First-principles data

Formula	Symmetry	System	Functional	Adsorption energy of the undissociated CO2 molecule with the r²SCAN meta-GGA [eV]
orthorhombic Rh3In5AlTe (100)	Fmm2	-	r2SCAN	-0.93
monoclinic Fe3Sn4 (20-1)	C2/m	-	r2SCAN	-0.08
LaBiS	P4/nmm	(111) surface	r2SCAN	-0.50